Simulation summary

According to RPBE, a single Co adatom at a close-packed step of fcc Co(100) has a distance to the nearest Co atom at the step's foot of 2.35 angstrom, an adatom Bader charge at the step's foot of 0.02 e and a Hirshfeld spin moment, absolute value, at the step's foot of 2.05 μ_B.